r2SCAN ΔSCF on r2SCAN+rVV10 geometries gives an N atom (in C8H23N2Si; bonded to 2 C and Si) of reacted SiH2(NEt2)2 (turned into C8H23N2Si (with H from the slab, on Ru)) on H-covered Ru(0001) (θ = 1 ML, fcc sites) (coverage 0.63 per nm²) (remark: not checked against measurements; other products may be lower) a core-level N 1s binding-energy shift (relative to N bonded to 2 C and Si in gaseous SiH2(NEt2)2, after adding the adsorbate-free surface's work function) of 0.00 eV, an initial-state part of the N 1s shift (relative to N bonded to 2 C and Si in gaseous SiH2(NEt2)2, after adding the adsorbate-free surface's work function) of 1.82 eV and a final-state (screening) part of the N 1s shift (relative to N bonded to 2 C and Si in gaseous SiH2(NEt2)2, after adding the adsorbate-free surface's work function) of -1.82 eV. optB88-vdW//rev-vdW-DF2 predicts that RhH(CO)4* → Rh(CO)4* + H* on Rh(111) already carrying 7.9 × 10¹⁴ O adatoms/cm² (1.01 nm² cell) (remark: the same calculation in rev-vdW-DF2 missed its lab check on clean surfaces' barriers; the layer rearranges into a higher form than its reference, and a lower one may exist; the search may have missed a lower arrangement of the layer; the saddle is mainly another motion than the bond's breaking; it binds differently on the clean surface; the clean surface's value is doubtful) has a TS energy shift, covered minus clean surface, gas-referenced of 2.13 eV. r2SCAN gives a freestanding 1.24-nm-thick (111)-oriented thin film of TiSi2 (Fddd) (with a the shortest axis and c the longest, 20 atomic layers, both faces Si-terminated and cut 0.28 Å above the next Si layer, with 4.4 N atoms/nm² adsorbed in an ordered layer on the top face, 300 K, current along [1-10]) (remark: not checked against measurements) a ballistic conductance divided by width (Gb/W) of 6.12 G₀/nm, a Sharvin conductance per unit area of 0.382 ×10¹⁵ S/m², a specific ballistic conductance (G/A) divided by its bulk value of 0.615 and a ratio of electrical conductivity to that of the bulk for a common constant relaxation time of 0.308. r2SCAN predicts that brittle cleavage along a (100) sheet of Bi solutes occupying Mo lattice sites in Mo (Im-3m) (2.52 Bi per nm² or 1 per 4 primitive cells of the plane, neutral cell, cut between atomic planes 1.58 Å apart) (remark: r2SCAN probably overstates the clean faces' magnetism) has a tensile stress across the cleavage plane when rigidly opened by 0.25 Å of 24.9 GPa, a tensile stress across the cleavage plane when rigidly opened by 0.45 Å of 32.2 GPa, a tensile stress across the cleavage plane when rigidly opened by 0.65 Å of 33.7 GPa, a tensile stress across the cleavage plane when rigidly opened by 0.9 Å of 31.5 GPa, a tensile stress across the cleavage plane when rigidly opened by 1.4 Å of 22.4 GPa and a tensile stress across the cleavage plane when rigidly opened by 2.2 Å of 10.2 GPa. DD-PBE0 on HSE06 geometries predicts that C on O's site next to Nb on Hf's site in monoclinic HfO2 (P21/c) (charge -2, spin 1/2, on the O site with 4 Hf at a mean 2.20 Å, about C1 symmetry, nucleus: O with 2 Hf at 2.03 to 2.09 Å and 1 Nb at 2.10 Å, 2.1 Å from the atom with the most spin) (remark: the sign means little, as η is near 1) has a ¹⁷O CQ of -1.48 MHz. rev-vdW-DF2 predicts that the reaction Al(CH3CH(CH2)CH3)(dmap)* → Al(CH3CH(CH2)CH3)* + dmap* on Al/Cu-terminated η2-CuAl(001) (axes b < c < a) (dmap: 1-dimethylamino-2-propoxide) (remark: this method puts whole depositions too far uphill) has a reaction energy at infinite separation of the adsorbed species of 0.43 eV. r2SCAN molecular dynamics gives one impact of a neutral 25 eV Cl atom on (100) face of TiN with no adsorbed species (incident along the normal, aimed at a point 0.1 Å from the highest Ti atom, on a line that passes 0.10 Å from Ti 0.2 Å below the top and 0.10 Å from N 2.2 Å below the top, slab at 0 K) (remark: not checked against measurements; one trajectory, not a mean) an outgoing kinetic energy of the scattered chlorine projectile of 1.56 eV, an energy ratio E1/E0 of the scattered Cl projectile of 6.2 %, a polar emission angle of reflected chlorine, measured from the target normal of 24 degrees and a lab-frame scattering angle of reflected Cl w.r.t. its incident direction of 156 degrees. r2SCAN-D4/SMD//B3LYP-D4 with no outer waters gives the aqueous conversion of [Ba(NO3)(H2O)8]⁺ (capped square antiprismatic, singlet, ligand bound by 1 O) to [Ba(NO3)(H2O)6]⁺ (dodecahedral, singlet, ligand bound by 2 O) (balanced by liquid water; ligand, in any protonation state: nitrate) (remark: not checked against measurements) a standard ΔG at 25 °C of -5.8 kJ mol⁻¹. HSE06 on r2SCAN geometries predicts that an In atom (bonded to 5 O; to 6 O without the defect; 3.90 Å from the defect) at interstitial H (charge -1; as H on metal; nearest metals Ga at 1.5 Å, Ga at 2.8 Å, Ga at 3.0 Å, Ga at 3.3 Å and In at 3.4 Å) in amorphous ternary oxide containing indium and gallium in a mole ratio of 1 to 2 (remark: such values missed their lab check, which had only other elements; a learned potential made the glass; usually not the lowest form at this charge) has a ¹¹⁵In C_Q of 314 MHz. LAK on r2SCAN geometries predicts that an In atom (bonded to 5 O; 3.30 Å from the defect) at an O vacancy (charge +2; the missing O was bonded to 2 In, 1 Ga and 1 Zn; nearest metals Ga at 2.1 Å, Zn at 2.4 Å, In at 2.4 Å, In at 2.7 Å and Ga at 3.0 Å) in amorphous multicomponent oxide with In, Ga and Zn cations in a mole ratio of 2:1:2 (remark: such values missed their lab check, which had only other elements; a learned potential made the glass; includes a lasting rearrangement of the glass) has a ¹¹⁵In C_Q of 161 MHz. optB88-vdW//rev-vdW-DF2 predicts that the decomposition of surface-bound Si2H6 to surface-bound SiH3SiH2 and H on Si-terminated PtSi(011) (b < a < c) bearing an Si precoverage of 15.8 per nm² (1.58 nm² cell) (remark: the same calculation in rev-vdW-DF2 missed its lab check on clean surfaces' barriers; the search may have missed a lower arrangement of the layer) has a transition-state energy relative to the adsorbed reactant of 0.73 eV and an apparent activation energy relative to the gas-phase reactant of 0.23 eV. r2SCAN+rVV10 predicts that the reaction Et* → CH2=CH2* + H* (ligand's decomposition on a metal; following C2H6 → Et* + H) on bare Ta(110) (1.23 nm² cell) has a zero-point correction to the activation barrier of -0.14 eV and a change in zero-point energy on reaction of -0.12 eV.